an interstitial O2 molecule in amorphous InGaZnO4 of low density (5.53 g/cm³), at a site beside a void where it rests at charge 0 as a triplet O2 molecule, with O bonded to no metal, and O bonded to no metal / r2SCAN meta-GGA (remark: a learned potential made the glass; not checked against measurements, and a related check on crystals missed; one site in one model) / (0/2-) level's depth below the conduction band minimum: -0.10 eV / (0/-) level's depth below the conduction band minimum: 0.03 eV / (-/2-) level's depth below the conduction band minimum: -0.22 eV
N occupying the oxygen site in amorphous 2:1:1 In-Ga-Zn oxide, at an O position whose bonds to In were 2.10, 2.17, 2.19 and 2.38 Å long before the defect was created / HSE06 hybrid DFT (remark: a learned potential made the glass; not checked against measurements, and a related check on crystals missed; a single hole may be bound too weakly; one site in one model; includes a lasting rearrangement of the glass) / (+/0) level's depth below the conduction band minimum: 0.98 eV / (+/0) level relative to the valence band maximum: 1.48 eV
peroxide O-O bond arising from self-trapping of holes (net charge +2) in amorphous In-Ga-Zn-O with [In]:[Ga]:[Zn] = 3:1:1, on atoms within a few angstroms of one oxygen site at the valence band top, originally bonded to zinc at 1.87 Å, gallium at 1.92 Å and indium at 2.03 Å / r2SCAN meta-GGA (remark: a learned potential made the glass; not checked against measurements, and a related check on crystals missed; a single hole may be bound too weakly; one site in one model; the holes would rather be in the valence band) / (2+/+) level's depth below the conduction band minimum: 1.01 eV / (2+/+) level relative to the valence band maximum: -0.06 eV
substitutional nitrogen impurity (N_O) in an amorphous oxide of Ga and Zn in the atomic ratio 1:2, at an O position whose bonds to Zn were 1.95, 1.97, 2.00 and 2.02 Å long before the defect was created / HISS (remark: a learned potential made the glass; not checked against measurements, and a related check on crystals missed; one site in one model) / (+/-) level's depth below the conduction band minimum: 1.37 eV / (+/-) level relative to the valence band maximum: 2.32 eV
N on O's site in amorphous Ga-Zn oxide (Ga:Zn = 1:5), at an O site originally bonded to Ga at 1.82 Å, Zn at 1.96 Å, Zn at 2.02 Å, Zn at 2.38 Å / r2SCAN meta-GGA (remark: a learned potential made the glass; not checked against measurements, and a related check on crystals missed; the RPA puts such levels lower in energy; one site in one model) / (+/-) level's depth below the conduction band minimum: 0.92 eV
one F atom replacing one O atom in a-Ga2O3, site: O, original bonds: O–Ga 1.86 Å, O–Ga 1.86 Å, O–Ga 1.91 Å / DD-PBE0 (remark: a learned potential made the glass; not checked against measurements; one site in one model; includes a lasting rearrangement of the glass) / (+/-) level's depth below the conduction band minimum: 0.91 eV
N on O's site in amorphous In-Ga-Zn oxide (In:Ga:Zn = 2:1:2), at an O site originally bonded to Ga at 1.82 Å, In at 2.17 Å, In at 2.27 Å, In at 2.31 Å / DD-PBE0 (remark: a learned potential made the glass; not checked against measurements, and a related check on crystals missed; one site in one model) / (+/-) level's depth below the conduction band minimum: 1.49 eV / (+/-) level relative to the valence band maximum: 1.66 eV
F on O's site in amorphous In-Ga-Zn oxide (In:Ga:Zn = 1:3:2), at an O site originally bonded to Ga at 1.86 Å, Ga at 1.87 Å, Ga at 2.19 Å, In at 2.30 Å / DD-PBE0 (remark: a learned potential made the glass; not checked against measurements; one site in one model; the ion has left its site, so it's more like an interstitial near a neutral vacancy) / (+/-) level's depth below the conduction band minimum: 0.29 eV